gaseous GaMe2(OMe), name: methoxodimethylgallium by ωB97M-V//ωB97X-D3(BJ) (remark: the ion is at best metastable) → contribution from outside the free atoms' occupied shells to the extra electron's orbital in the optimised anion 12 %, √⟨r²⟩ of the excess-electron orbital at the anion's equilibrium structure 2.3 Å
hydroxylated α-cristobalite SiO₂(101) (single silanols, 4.9 OH/nm²), O atom (in CH4InO; bonded to H and In; accepting an H bond from O) of the adsorbed product of the step O-InMe2* + H2O → O-InMe(OH)* + CH4 (earlier: InMe3 binds at O-H and loses Me as CH4), adsorbed at an areal density of 0.61/nm² by PBEsol ΔSCF on r2SCAN+rVV10 geometries (remark: not checked against measurements; the product may have lower forms) → E_B(O 1s) − E_B(O 1s of O bonded to 2 H in gas-phase H₂O) -2.47 eV
a Si vacancy near the interface of HfO2/SiO2 on Si0.75Ge0.25(001) strained to Si, 1.7 Å into the Si0.75Ge0.25 from interface 1, the upper (001) face of Si0.75Ge0.25 against SiO2, at a site bonded to 1 Ge + 3 Si by HISS (remark: one site in one model; one charge is only metastable; a nearby site is lower; a lower state of another sort isn't counted; includes a wider rearrangement of the stack; the same calculation in HSE06 missed its lab check) → +1/0 CTL relative to the Si₀.₇₅Ge₀.₂₅ VBM -0.12 eV
O-vacancy defect in low-density a-InGaZnO₄ (5.24 g cm⁻³), independent structural model 3 with 168 atoms by HSE06 + transition-state theory with r2SCAN prefactors (remark: a learned potential made the glass; not checked against measurements; corrected for the glass's own relaxation) → log10 D_eff [cm²/s] (T = 100 °C, E_F = CBM, trapping at q = 0) -24.1, log10 D_eff [cm²/s] (T = 200 °C, E_F = CBM, trapping at q = 0) -18.8, log10 D_eff [cm²/s] (T = 300 °C, E_F = CBM, trapping at q = 0) -15.3, log10 D_eff [cm²/s] (T = 400 °C, E_F = CBM, trapping at q = 0) -13.0
monoclinic HfO2 in P21/c, P on O's site, on the O site with 3 Hf neighbours at a mean 2.08 Å, net spin 0 μB at charge +1 and 1 μB at charge 0 by r²SCAN (remark: it has rearranged away from the named sites; a lower electronic state was found; one charge is never the lowest (negative U); the carrier changes its orbital on the way; the host also self-traps holes; such barriers missed their lab check, and real ones can be far lower) → classical barrier for hole capture at charge state 0 (configuration-coordinate diagram) 0.36 eV, Marcus barrier height for hole trapping at the defect with charge 0 0.12 eV
Hdmpd adsorbed on Ru(10-15), Hdmpd: 2,4-dimethyl-1,3-pentadiene by detailed balance with unit sticking on optB88-vdW//rev-vdW-DF2 (remark: the same calculation in rev-vdW-DF2 missed its lab check on binding energies) → log10 of the desorption rate constant in s⁻¹ at 200 °C -14.7, log10 of the desorption rate constant in s⁻¹ at 300 °C -8.9, log10 of the desorption rate constant in s⁻¹ at 400 °C -4.8
gas-phase reaction Be(NEt2)2 → Be(NHEt)(NEt2) + C2H4 by r2SCAN-D4//PBE0-D3(BJ) (remark: not checked against measurements) → reaction enthalpy change, ΔH_rxn (298 K) 81.3 kJ/mol
wurtzite aluminum nitride, H at an interstitial site, q = -1, without phonon-carrier scattering, orientational average by HSE06 (partly with r2SCAN force constants) + T-matrix and Boltzmann transport (remark: the same calculation in r2SCAN missed its lab check on dopants that give free carriers; the defect's scattering is probably a little low) → defect density threshold for 10% suppression of κ_ph at T = 300 K 3.3e+19 cm^-3, defect density threshold for 50% suppression of κ_ph at T = 300 K 4.6e+20 cm^-3
amorphous TiO₂ surface with an OH density of 4.1 nm⁻², reaction O-H* + HfCl4 → O-HfCl3* + HCl at a full inhibitor layer of ethanol (bound by EtOH + OH* → C2H5O* + H2O; 4.1 per nm²), less one molecule per cell,, surface cell area 1.46 nm² by rev-vdW-DF2//r2SCAN+rVV10 (remark: not checked against measurements; from a constrained structure, not a true saddle; one patch of a glass that a learned potential made; the products lie above the transition state) → energy of the transition state with respect to the separated reactants -0.93 eV, ΔE‡ shift of the TS level by the inhibitor (inhibited − uninhibited, best site on each) 0.25 eV
zinc-blende silicon carbide, B atom occupying a C lattice site adjacent to a P atom occupying a Si lattice site, ground-state structure at each charge state q by HSE06 (remark: not checked against measurements) → (0/1+) thermodynamic transition level above the valence band edge 0.19 eV, d(E_T − E_V)/dp, +1/0 level 1 meV/GPa, d[E_C − ε(+1/0)]/dP -4 meV/GPa
hydroxyl-terminated α-Al₂O₃(0001) (15.3 μ-OH/nm²), band of the symmetric Si-C stretch of CH3 bonded to Si (mixed with the skeletal bend at Si bonded to two C, N and O; one mode per cell) at the reacting site after the step O-H* + SiMe2(NMe2)2 → O-SiMe2(NMe2)* + HNMe2, 1.4 nm² surface cell by rev-vdW-DF2 (remark: such values missed their lab check in r2SCAN+rVV10; the product may have lower forms) → ω_harm 663 cm⁻¹
bare Mo(110) slab, reaction Mo(C6H6)2 → C12H11Mo* + H* (by C-H scission) at a full inhibitor layer of (dimethylamino)trimethylsilane (bound by SiMe3(NMe2) → SiC5H14N* + ½ H2; 2.0 per nm²), less one molecule per cell,, 1.54 nm² supercell, gas pressure 10 Pa by transition-state theory on r2SCAN+rVV10 (remark: not checked against measurements; a structure isn't fully relaxed; with estimated vibrations) → log10 of the net rate per site in s⁻¹ at 150 °C, ignoring competing reactions 4.2, log10 of the net rate per site in s⁻¹ at 250 °C, ignoring competing reactions 4.2, log10 of the net rate per site in s⁻¹ at 350 °C, ignoring competing reactions 4.1
one Cd atom on free-standing monolayer 1H-WS2 with one W vacancy by r2SCAN+rVV10 (remark: not checked against measurements; the atom falls into the opening, which then holds it; leaving the opening costs more) → penetration barrier through the sheet from the landing site 0.00 eV
BuPO3H2 adsorbed on Si(100)-(2×1), with one H on each dimer atom, adsorbed as the whole molecule, 0.42 per square nanometre by r2SCAN+rVV10 (remark: not checked against measurements) → energy of adsorption, negative when adsorption is favorable -0.67 eV
out-diffusion of hydrogen at the (111) face of aluminum, 2.0 H atoms/nm², from the most stable subsurface site within 2.15 Å of the surface to the most stable surface site, tunneling neglected by r2SCAN+rVV10 + harmonic transition-state theory on rescaled rev-vdW-DF2 geometries and vibrations → common logarithm of the first-order rate constant (s⁻¹) at 200 °C 12.5, common logarithm of the first-order rate constant (s⁻¹) at 300 °C 12.7, common logarithm of the first-order rate constant (s⁻¹) at 400 °C 12.8
AlH(CH3)I adsorbed on Al/Sc-terminated Al3Sc(111) by detailed balance with unit sticking on rev-vdW-DF2 (remark: this method missed its lab check on binding energies; some starts fell apart, so it may be short-lived) → log10 of the desorption rate constant in s⁻¹ at 200 °C -2.5, log10 of the desorption rate constant in s⁻¹ at 300 °C 0.9, log10 of the desorption rate constant in s⁻¹ at 400 °C 3.3
gaseous ethyldimethylamine (NEtMe2), N atom (bonded to 3 C), free molecule by PBEsol ΔSCF on r2SCAN+rVV10 geometries → vacuum-referenced N 1s core-level binding energy calibrated against one experimental peak 404.72 eV, E_B(N 1s) − E_B(N 1s of N bonded to 3 H in gas-phase NH₃) -0.80 eV
wurtzite AlN with Mg on 16.7% of the cation sites and Ta on 8.33% of the cation sites, stress-free, one quasi-random Al36Mg8Ta4N48 cell by LDA → c-axis longitudinal acoustic velocity with piezoelectric stiffening 8.71 km s⁻¹
amorphous In-Ga-Zn-O (In:Ga:Zn = 1:3:6), Zn atom (bonded to 4 O; 3.42 Å from the defect) at an O vacancy holding one H (charge +1; as H on metal; the missing O was bonded to 2 Ga and 2 Zn; nearest metals Ga at 1.9 Å, Zn at 2.1 Å, Zn at 2.5 Å, Ga at 3.0 Å and Zn at 3.1 Å) by LAK on r2SCAN geometries (remark: such values missed their lab check; a learned potential made the glass) → ⁶⁷Zn NQCC (C_Q) 21.7 MHz
gas-phase reaction AsCl3 → AsCl2 + Cl by a collision-limit estimate on ωB97M(2)//PBE0-D3(BJ) (remark: not checked against measurements) → log10 k_∞ (s⁻¹), upper bound, 200 °C -16.8, log10 k_∞ (s⁻¹), upper bound, 300 °C -10.9, log10 k_∞ (s⁻¹), upper bound, 400 °C -6.8
F atom transfer from adsorbed CH₃F to the Si-terminated C54-TiSi₂(111) surface, leaving CH₃* by harmonic transition-state theory on rev-vdW-DF2 (remark: this method missed its lab check on barriers) → log₁₀ of the forward rate constant k_f (s⁻¹) at 200 °C 4.0, log₁₀ of the forward rate constant k_f (s⁻¹) at 300 °C 5.5, log₁₀ of the forward rate constant k_f (s⁻¹) at 400 °C 6.5, log10 of the reverse reaction rate per site in s⁻¹ at unit coverages and 300 °C -8.6, log10 γ at 300 °C, γ = reaction probability per gas-surface collision -7.0
tungsten mononitride (WN) in Pm3̄m, cubic, H at an interstitial site, energetically preferred site, H with 6 neighboring W, referenced to H₂ gas by PBEsol on rescaled r2SCAN geometries (remark: not checked against measurements) → solution energy without ZPE correction -0.15 eV, ZPE-corrected solution energy (ZPE from r2SCAN) -0.14 eV
the gas-phase dissociative electron attachment e⁻ + Ru(chd)(CO)2 → Ru(chd)(CO)⁻ + CO, chd: 1,3-cyclohexadiene by B2GP-PLYP-D3(BJ)//ωB97X-D3(BJ) (remark: not checked against measurements) → thermodynamic threshold energy at 0 K 1.23 eV
first transition state in the aqueous oxidation of the Si-Si bond of SiF3-Si(SiH3)3 (a cluster model of silicon) by H2O2, 3 further explicit waters, etchant at 1 mol/L, multistep oxidation; at this point: Si-O forms and H transfer by B3LYP-D4/C-PCM → distance between the central Si and the leaving Si 2.353 Å, unsigned wavenumber of the imaginary mode 496 cm⁻¹, Si-O distance (forming bond) 1.910 Å, angle between the incoming and leaving groups at the reaction center 88 °
hexagonal La2O3 in P-3m1, Ge on La's site, charge +1, atom: O with 5 La at 2.39 to 2.85 Å, 3.6 Å from the defect by HSE06 ΔSCF on r2SCAN geometries (remark: such values missed their lab check) → oxygen 1s core-electron binding energy minus its value at the same site in the defect-free lattice -0.20 eV, O 1s XPS chemical shift vs. the mean of all oxygen sites in the defect-free crystal -0.47 eV
wet-etch reaction in which HF in water breaks the Si-Si bond of silicon modeled as a SiH₂(OH)-Si(OH)₃ cluster, 3 added explicit waters, c(etchant) = 1 mol/L, along the associative path by PBE0-D3(BJ)/SMD//B3LYP-D4 (remark: this method missed its lab check; in ωB97M-V/SMD it lies below a neighboring minimum, so is no barrier from that side) → Gibbs free energy change at 25 °C from the separated reactants to the third transition state (3 H transfers) 69.0 kJ/mol
monoclinic gallium(III) oxide, N atom occupying an O lattice site adjacent to a Ga-site vacancy, charge -1, spin 1/2, on the Ga site with 4 O at a mean 1.84 Å and the O site with 3 Ga at a mean 1.87 Å, about C1 symmetry, nucleus: Ga with 3 O at 1.83 to 1.88 Å and 1 N at 1.93 Å, 1.93 Å from the atom with the most spin by DD-PBE0 on HSE06 geometries (remark: this charge is never the stable one) → ⁶⁹Ga quadrupole coupling constant 37.2 MHz, spin density integrated over the atom's Voronoi cell 0.005 electrons
bare Cu(111) slab, reaction Hf(NMe2)4 → Hf(NMe2)3* + NMe2* (Hf(NMe2)4 = tetrakis(dimethylamido)hafnium) at a full inhibitor layer of ethanol (bound by EtOH → C2H5O* + ½ H2; 4.7 per nm²), less one molecule per cell,, surface cell area 1.48 nm² by r2SCAN+rVV10 (remark: not checked against measurements; a product has no bond to the surface, and might desorb; includes a rearrangement of the surface; the inhibitors move aside, over an unknown barrier) → final-state energy with products adsorbed, relative to reactants at infinite separation -1.03 eV
O replacing one Se atom in isolated 1L puckered SnSe by rev-vdW-DF2 (remark: a lower bound, as the guest's own compounds aren't counted; not checked against measurements) → neutral-state formation energy, Sn-rich, relative to O₂ gas for O -2.07 eV, neutral-state formation energy, Se-rich, relative to O₂ gas for O -1.38 eV
amorphous In-Ga-Zn-O (In:Ga:Zn = 4:1:1), O atom (bonded to 2 In, 1 Ga and 1 Zn; 3.88 Å from the defect) at an O vacancy (charge +2; the missing O was bonded to 3 In and 1 Zn; nearest metals Zn at 2.1 Å, In at 2.4 Å, In at 2.7 Å, In at 2.8 Å and Ga at 3.2 Å) by HSE06 on r2SCAN geometries (remark: such values missed their lab check; a learned potential made the glass; includes a lasting rearrangement of the glass) → ¹⁷O QCC (C_Q) 2.58 MHz
substrate-free ZrO₂ film with a thickness of 5 cation layers, cut parallel to the (111) plane of the polar Pca21 crystal, c-axis polarization, 1 HF added to each side of the slab, in-plane cell area 46 Å² by r2SCAN on r2SCAN+rVV10 geometries (remark: not checked against measurements; includes the effect of the field from its faces' net charge; it may have no barrier to the lower form; only metastable) → surface excess energy per unit area relative to the parent crystal and gaseous HF at 0 K, averaged over both sides 0.646 J/m2, energy with respect to the bulk monoclinic (P21/c) phase and isolated HF at 0 K 234.5 meV per cation, reaction energy per HF taken up by the bare film (negative if exothermic) -2.006 eV
gas-phase reaction SeH(NEt2) → Se + HNEt2 by transition-state theory on ωB97M(2)//PBE0-D3(BJ) (remark: not checked against measurements; the products need a change of spin) → log10 of the high-pressure-limit unimolecular rate constant k∞ in s⁻¹ at 200 °C -2.0, log10 of the high-pressure-limit unimolecular rate constant k∞ in s⁻¹ at 300 °C 0.7, log10 of the high-pressure-limit unimolecular rate constant k∞ in s⁻¹ at 400 °C 2.6